Benchmark for LaRuPO (P4/nmm)

Band gap. In the lab it is 0 eV (ZrCuSiAs type, a metal, no gap). Calculations give 0.00 eV with DFT (r2SCAN), 0.00 eV with DFT (PBE) and 0.00 eV with hybrid DFT (HSE06).